Simulation summary

1. wurtzite GaN with Zn on 16.7% of the cation sites and Hf on 16.7% of the cation sites, (0001) film at 0% biaxial strain, one quasi-random Ga32Zn8Hf8N48 cell: DFT (LDA) (remark: not checked against measurements) ε⊥(0) relative to c at fixed strain 11.03, static k value along c at fixed strain 13.89